LDA gives cubic TaZrMn4 [No. 216] a net magnetic moment μ of 0.3 μB/atom.
HISS gives orthorhombic TaVIr2O8 [No. 71] (-0.5% biaxial strain in the (001) plane) a net magnetic moment μ of 0.0 μB/atom.
r2SCAN predicts that hexagonal PtNi5 [No. 187] (-0.75% biaxial strain in the (0001) plane) has a net magnetic moment μ of 0.7 μB/atom.
PBEsol predicts that FeCo3Pt2 [P2/m] has a net magnetic moment μ of 1.4 μB/atom.
r2SCAN predicts that hexagonal MnNbAl [No. 194] has a net magnetic moment μ of 0.9 μB/atom.
HSE06 gives rhombohedral Sr2PtCo3 [No. 166] a net magnetic moment μ of 0.9 μB/atom.
PBEsol predicts that ErAuCu4 [F-43m] (+2.4% biaxial strain in the (001) plane, other dimensions held) has a net magnetic moment μ of 0.4 μB/atom.
HLE17 predicts that tetragonal Au3AgNi2 [No. 123] has a net magnetic moment μ of 0.0 μB/atom.
HSE06 gives rhombohedral LaFeCo2 [No. 166] a net magnetic moment μ of 1.5 μB/atom.
HSE06 gives BaCoO2 [Cmcm] a net magnetic moment μ of 0.2 μB/atom.
rVV10 gives orthorhombic Hf2V2CN3 [No. 25] a net magnetic moment μ of 0.1 μB/atom.
HISS predicts that tetragonal PdCo8 [No. 139] has a net magnetic moment μ of 1.9 μB/atom.
HSE06 gives tetragonal KMnF2Cl2 [No. 123] a net magnetic moment μ of 0.7 μB/atom.
AM05 predicts that tetragonal MgMnPt4Au2N2 [No. 139] (remark: not the ground state) has a net magnetic moment μ of 0.4 μB/atom.
HSE06 gives trigonal Mn5Hg3S8 [No. 156] (remark: not the ground state) a net magnetic moment μ of 1.6 μB/atom.
mTASK gives rhombohedral Na2CoSnI6 [No. 146] a net magnetic moment μ of 0.3 μB/atom.
PBEsol gives trigonal CaVZnF6 [No. 149] a net magnetic moment μ of 0.3 μB/atom.
r2SCAN+SOC gives rhombohedral Ca2Co3Pt [No. 166] a net magnetic moment μ of 0.7 μB/atom.
HSE06 predicts that rhombohedral Zr2VCr [No. 166] (on the lattice of Zr2VMo) has a net magnetic moment μ of 0.5 μB/atom.
PBEsol predicts that hexagonal Mn3Sn [P63/mmc] has a net magnetic moment μ of 1.2 μB/atom.
revTPSS gives Sc2Ti3Ir [R-3m] a net magnetic moment μ of 0.5 μB/atom.
r2SCAN predicts that cubic BaSrCrTaO6 [No. 216] (remark: not the ground state) has a net magnetic moment μ of 0.3 μB/atom.
TASK gives monoclinic MnHgCl2 [No. 12] (+2.4% biaxial strain in the (010) plane) a net magnetic moment μ of 0.0 μB/atom.
LDA predicts that tetragonal Sr2MnO4 [No. 139] (+2.4% biaxial strain in the (100) plane) (remark: not the ground state) has a net magnetic moment μ of 0.4 μB/atom.
PBEsol gives Gd3GaO [Pm-3m] (-1.2% uniaxial strain along [001]) (remark: not the ground state) a net magnetic moment μ of 4.3 μB/atom.
r2SCAN+SOC predicts that cubic Sr2RuAlO6 [No. 225] (remark: not the ground state) has a net magnetic moment μ of 0.3 μB/atom.
r2SCAN gives tetragonal MnPtO4 [No. 109] a net magnetic moment μ of 0.0 μB/atom.
HSE06 predicts that MnCo3B2 [Fmm2] has a net magnetic moment μ of 1.3 μB/atom.
OFR2 predicts that orthorhombic WCo2 [No. 71] has a net magnetic moment μ of 0.4 μB/atom.
r2SCAN+rVV10 predicts that manganese aluminium boride MAB phase [No. 65] (+1% uniaxial strain along [100]) has a net magnetic moment μ of 0.2 μB/atom.
HSE06 gives monoclinic Nb4Co3Ir5 [No. 10] a net magnetic moment μ of 0.4 μB/atom.
PBEsol+SOC gives Gd3C [Immm] a net magnetic moment μ of 5.6 μB/atom.